Computed values

## hcp Ag, (0001) face, 4.8 Å film
SCC-DFTB (tight binding) results
E$_{surf}$: 1.04 J/m²
observed: Ag (Fm-3m): mean surface energy 1.14 J/m² (crystal-vapour)

## NbMoCo$_2$Si$_2$ (space group Pmn2$_1$, No. 31)
PBE results
remark: doubtful: the average over energy may be far from the value at the Fermi level itself, and can even change the other way
electronic density of states near the Fermi level (within about 0.4 eV): 0.659 states/eV per atom

## Sr$_3$HfTi$_2$O$_9$ (space group Cmmm, No. 65), substitutional bismuth on the titanium site, 1 in 4
r2SCAN results
net magnetic moment of the simulation cell (spin only): 1 μB
largest single-site spin moment (m$_{max}$): 0.198 μB

## InGaSSe (space group Cm), sheet, 1 layer
PBE+D3(BJ) results
ΔE$_f$: -0.52 eV atom⁻¹

## PdNi$_5$, film with its surfaces parallel to the (100) planes, about 8 Å thick ({110} on the underlying cubic axes), with Co for the outermost Ni
PBEsol results
net magnetic moment μ: 1.01 μB per atom

## face-centered cubic In, (311) face, 9.7 Å film
LDA results
average nearest-neighbor distance: 3.075 Å
vertical distance between the film's topmost and bottommost nuclei: 8.012 Å
min. internuclear distance: 3.069 Å

## ordered Sn$_{0.25}$Ge$_{0.25}$Si$_{0.5}$O$_2$ (space group P3, No. 143)
PBEsol results
remark: doubtful: the cell and its end members may not have kept one structure
mixing energy relative to GeSiO$_4$ and SnSiO$_4$ in the P321 structure: -6.552 meV per atom

## GaAl$_5$P$_6$ (space group Pmm2, No. 25)
PBEsol results
remark: doubtful: it includes the strain energy of another functional's geometry
ΔE$_f$: -0.57 eV atom⁻¹

## ZrTiN2 (space group P4/mmm)
PET-OMAD-S (machine-learned potential) results
average volume per atom: 10.7 Å3/atom

## In$_3$Ga$_3$Se$_4$Te$_2$, 2D sheet
PBEsol results
theoretical band gap E$_g$: 1.47 eV

## black As, 2D sheet, 2 layers
r²SCAN+D3(BJ) results
cleaving energy: 0.48 J/m²

## TiGe$_2$, film with its surfaces parallel to the (010) planes, about 11 Å thick, with Si for the outermost Ge
PBE results
vacuum work function: 4.58 eV